Calculated properties

r²SCAN ΔSCF on r²SCAN+rVV10 geometries run on hydroxylated m-HfO₂(-111) slab with 2.3 singly coordinated and 2.3 bridge-bonded OH groups per nm² of surface, C atom (bonded to 3 C) of intact adsorbed benzaldehyde, coverage = 0.76/nm2 (remark: not checked against measurements) finished: core-level C 1s binding-energy shift (relative to C bonded to 3 C in gaseous benzaldehyde) = 0.05 eV, initial-state part of the C 1s shift (relative to C bonded to 3 C in gaseous benzaldehyde) = 1.12 eV, final-state (screening) part of the C 1s shift (relative to C bonded to 3 C in gaseous benzaldehyde) = -1.07 eV
r²SCAN+rVV10 run on Fe(acac)3 adsorbed on bare Cu(111), coverage 0.67 per nm², intact (remark: partly dissociated, with a bond stretched by over 18%) finished: adsorbate net charge from Bader analysis = -0.72 e, ΔΦ = -1.43 eV, adsorbate spin magnetic moment from Hirshfeld partitioning (absolute value) = 3.96 μ_B
ωB97M-V/SMD//B3LYP-D4 with no outer waters run on aqueous conversion of [Ga(C3H7NO2)(OH)(H2O)4]²⁺ (octahedral, singlet, ligand bound by 1 carboxyl O, protonated at amine N) to [Ga(C3H6NO2)(H2O)4]²⁺ (octahedral, singlet, ligand bound by 1 amine N and 1 carboxyl O), balanced by liquid water; ligand, in any protonation state: β-alaninate (remark: not checked against measurements) finished: Gibbs energy change under standard-state conditions at 25 °C = 2.7 kJ/mol
RPBE run on bcc W(110) / 1 atomic plane of bcc Ta(110) / bcc W(110) junction, stacking listed from the bottom, up to 2.7% strain, close-packed rows aligned (remark: the same calculation in r2SCAN missed its lab check; an idealized interface) finished: work of adhesion between the Ta and the upper W = 5.78 J m⁻²